AsH3 adsorbed on amorphous Si3N4 with 4.3 NH2 and 4.3 NH per nm² (1.16 nm² cell) was studied in rev-vdW-DF2//r2SCAN+rVV10 (remark: not checked against measurements; one patch of a glass that a learned potential made; the slab has a lower form), where its ΔE_ads for the molecularly adsorbed state (negative = stable) equals -0.33 eV.
MoO2Cl2 adsorbed on a full inhibitor layer of (dimethylamino)trimethylsilane (bound by SiMe3(NMe2) + H* → SiC3H9* + C2H7N; 0.7 per nm²) on methylated amorphous SiO2 with 2.8 Si-CH3/nm² and 1.4 OH/nm² (model of SiOCH) (slab cell with a surface area of 1.45 nm²) was studied in optB88-vdW//r2SCAN+rVV10 (remark: not checked against measurements; one patch of a glass that a learned potential made; the slab may have a lower form), where its ΔE_ads for the molecularly adsorbed state (negative = stable) equals -0.63 eV.
Bis(ethylbenzene)molybdenum adsorbed on a full inhibitor layer of trimethoxy(propyl)silane (bound by Si(nPr)(OMe)3 → SiC5H13O2* + CH2O* + ½ H2; 2.0 per nm²), less one molecule per cell, on bare W(110) surface (slab cell with a surface area of 1.48 nm²) was studied in rev-vdW-DF2//r2SCAN+rVV10 (remark: not checked against measurements; the reference layer relaxed to a lower form), where its ΔE_ads for the molecularly adsorbed state (negative = stable) equals -1.22 eV.
Within r2SCAN+rVV10, tetrakis(dimethylamido)zirconium adsorbed on bare Ru(0001) surface (slab cell with a surface area of 1.01 nm²) (remark: crowded by its periodic images) is found to have a ΔE_ads for the molecularly adsorbed state (negative = stable) of -4.11 eV.